{"compound": "Ti", "space_group": "P6_3/mmc", "method": "r²SCAN", "spontaneous magnetization [T]": 0.031, "spin polarisation at the Fermi level [%]": 10}
{"compound": "K3CrPu3S8", "space_group": "R-3m", "method": "r2SCAN+rVV10", "spontaneous magnetization [T]": 0.50, "spin polarisation at the Fermi level [%]": 100}
{"compound": "KLiO4Pu2", "space_group": "Cmcm", "method": "r2SCAN+U", "spontaneous magnetization [T]": 0.93}
{"compound": "Br5Np2O2", "space_group": "C2/m", "method": "r2SCAN+U", "spontaneous magnetization [T]": 0.22, "spin polarisation at the Fermi level [%]": 100}